Computed values

r2SCAN+D3(BJ) run on TaSe₂ in R3̄m, rhombohedral, shear strain of +2.25% between the [11̄00] and [112̄0] directions finished: lowest zone-centre optic mode frequency (negative when imaginary) = 150.1 cm⁻¹
r2SCAN+rVV10 run on ZrReSe₃Te in P3m1, trigonal, under 4 GPa pressure finished: lowest zone-centre optic mode frequency (negative when imaginary) = 27.87 cm⁻¹
PET-OMat-S (machine-learned potential) run on GeCdZn₅Se₇ in R3m, rhombohedral finished: lowest zone-centre optic mode frequency (negative when imaginary) = -35.12 cm⁻¹
PBEsol run on ThSi2-type YSi2 in I41/amd, -1.5% uniaxial strain along [100] finished: lowest zone-centre optic mode frequency (negative when imaginary) = 100.9 cm⁻¹